InP (F4̄3m, cubic), shear plane (001), shear direction [100], remaining stresses zero by r2SCAN -> true (Cauchy) shear stress when sheared by 21% 9.18 GPa, true (Cauchy) shear stress when sheared by 24.5% 10.3 GPa, true (Cauchy) shear stress when sheared by 28% 11.1 GPa, true (Cauchy) shear stress when sheared by 29.8% 11.4 GPa
monoclinic Ga₂O₃, point defect Cᵢ, charge +3, spin 1/2, about Cs symmetry, nucleus: Ga with 6 O at 1.87 to 2.16 Å, 2.56 Å from the atom with the most spin by DD-PBE0 on HSE06 geometries (remark: this charge is never the stable one; the sign means little, as η is near 1) -> ⁶⁹Ga nuclear quadrupole coupling eQV_zz/h 22.2 MHz
unsupported (100) slab of rutile GeO₂ (space group P42/mnm) containing 4 cation layers, bare surfaces by r2SCAN+rVV10 (remark: not checked against measurements) -> surface stress component parallel to the 2.88 Å lattice vector (positive = tensile) 6.04 N/m, surface stress perpendicular to the 2.88 Å cell edge (tensile positive) -0.83 N/m, magnitude of the surface shear stress along the 2.88 Å cell edge 0.00 N/m
cleavage of the Rh(NO)–CO bond in gas-phase Rh(CO)(NO) by CCSD(T)//ωB97X-D3(BJ) (remark: not checked against measurements; some of this molecule's thresholds have a large triples correction) -> BDE(0 K) 1.86 eV
NiAl(110) (clean surface), surface Al atom (bonded to 6 Ni and 2 Al, and to N of the adsorbate; 0.2 Å above the adsorbate-free surface's top heavy atom) beside intact adsorbed MeNH2, adsorbed at an areal density of 1.08/nm² by r2SCAN ΔSCF on r2SCAN+rVV10 geometries (remark: its lab check passed, but had no case like this; its calibration, in a metal, may not carry over) -> Al 2p3/2 core-level binding energy relative to E_F (calibrated against one experimental peak) 72.74 eV
(2×1)-reconstructed Si(100) with one H on every dimer atom after H→Br exchange of 0.8 per nm², 1.18 nm² supercell by r2SCAN+rVV10 (remark: this method missed its lab check on level shifts) -> vacuum level shift relative to the unmodified surface, referenced to the electrostatic potential deep in the slab 0.21 eV
pristine Mo(110), Ti atom (in ClTi; bonded to Cl, and to 4 Mo of the surface) of the adsorbed product of the step TiCl2* → TiCl* + Cl* (earlier: TiCl4 dissociates at its bond to Cl, then the fragment gives Cl to the face), adsorbed at an areal density of 0.89/nm² by r2SCAN+rVV10 (remark: the product may have lower forms) -> d_Ti-Cl 2.33 Å, smallest r(Ti–Mo) to a substrate atom 2.54 Å, maximum bond length r_max(Ti–Mo_surf) 2.93 Å, height z (z = 0 at the top heavy atom of the adsorbate-free surface) 2.0 Å
H-covered Si(001)-2×1, with one P atom just under the site, reaction Si3H8(g) + H* → SiH3* + Si2H6(g) (exchange with a surface group; the molecule's Si atom gives one of its own H atoms to the leaving group, and takes the surface's) at a surface Si atom, 2.36 nm² cell by RPBE//r2SCAN+rVV10 (remark: not checked against measurements; its electronic state is in doubt; other bonds change too) -> E_a (relative to the adsorbed state) 1.39 eV, apparent barrier referenced to separated reactants 1.87 eV, activation energy of the reverse reaction starting from the adsorbed products 1.62 eV, maximum uphill energy along the full pathway through desorption, from any state to any later one 1.87 eV
amorphous In-Ga oxide (In:Ga = 1:5), In atom (with a share of the trapped electrons; neighbours O at 2.23, 2.43, 2.44 and 2.44 Å; nearest metal Ga at 3.04 Å; 2.01 Å from the defect) at an O vacancy holding one H (charge -1; as H on metal; the missing O was bonded to 1 In and 2 Ga; nearest metals Ga at 1.9 Å, In at 2.0 Å, Ga at 2.4 Å, Ga at 3.4 Å and Ga at 3.6 Å) by r2SCAN (remark: such values missed their lab check, which had only other elements; a learned potential made the glass; metals trap two of the electrons, and in HSE06 such forms are almost never as stable as charge +1) -> ¹¹⁵In nuclear quadrupole coupling constant (C_Q) -301 MHz, EFG asymmetry parameter η 0.48
cubic perovskite SrTiO₃, point defect Nᵢ by DD-RSH-CAM (remark: a lower state may be missing; this method missed its lab check) -> (3+/2+) defect level above the top of the valence band 1.74 eV, (3+/2+) defect level below the bottom of the conduction band 2.52 eV, acceptor ionization energy (0/-) 2.84 eV, (0/-) defect level below the bottom of the conduction band 1.43 eV
bare TiN(100), reaction MoCl5 → MoCl4* + Cl* at a full inhibitor layer of pivalic acid (bound by tBuCOOH → C5H9O2* + ½ H2; 3.9 per nm²), 1.78 nm² cell by optB88-vdW//r2SCAN+rVV10 (remark: not checked against measurements; an unconfirmed saddle; the adsorbed precursor is ionized, so this holds only at about one per cell; the reference layer relaxed to a lower form) -> activation energy E_a referenced to the adsorbed state 1.72 eV
the gas-phase dissociation MoCl(OMe) → Mo(OMe) + Cl by r2SCAN-D4//ωB97X-D3(BJ) (remark: not checked against measurements) -> BDE(0 K) 4.31 eV